Formula & Space group & System & Functional & Remark & Result & expt. \\
\hline
Si2CGe & P-4m2 & +1% (001) biaxial strain & PET-OMAD-S (machine-learned potential) & without LO-TO splitting & highest optical phonon frequency at Γ 613 cm^-1 & - \\
WMoN2 & P-3m1 & - & PBE & - & density of states within about 0.2 eV of the Fermi energy 0.433 states/eV per atom; average v_F 7.423 10⁵ m/s & - \\
HfTiCN & R3m & - & r2SCAN & - & density of states within about 0.2 eV of the Fermi energy 0.282 states/eV per atom; average v_F 6.974 10⁵ m/s & - \\
YAgOS & P3m1 & - & SevenNet-l3i5 (machine-learned potential) & - & ΔH_f -1.47 eV per atom & - \\
2H-WSe2 & - & - & optB88-vdW & - & polycrystalline shear modulus in the Voigt-Reuss-Hill approximation 37.02 GPa; aggregate Young's modulus Y (VRH) 89.94 GPa; second-order elastic constant C11 194.1 GPa; second-order elastic constant C12 46.07 GPa; second-order elastic constant C13 12.07 GPa & WSe2 (P63/mmc): Young's modulus = 258.6 GPa (monolayer) \\
SnGeSeTe & Pmn21 & +1.5% (010) biaxial strain & PBE0 & - & calculated band gap 1.46 eV & - \\
ZrSnTe4 & P2/m & +1% [001] uniaxial strain & LDA & - & density of states within about 0.2 eV of the Fermi energy 0.483 states/eV per atom & - \\
Zn2SiGeP4 & Pc & - & B3LYP & - & calculated direct band gap 2.683 eV & - \\
TiV2Ir5 & Ibam & - & PBE & - & ΔH_f -0.52 eV per atom & - \\
Pd2Zn3 & P4/mmm & - & PET-OMat-S (machine-learned potential) & - & bulk modulus B_0 114 GPa & - \\
InB2N3 & P-6m2 & on the lattice of GaB2N3 & r2SCAN+D3(BJ) & - & average distance from each atom to its closest neighbor 1.764 Å; average nearest-neighbor distance at the 3-coordinate In site 2.307 Å & - \\
SbAuS3 & C2/c & - & PBE & - & density ρ 5.834 g/cc; average distance from each atom to its closest neighbor 2.448 Å; length of lattice vector a 5.501 Å; b-axis length 11.69 Å; cell parameter along the c axis 7.565 Å; conventional-cell β 103.8 deg & - \\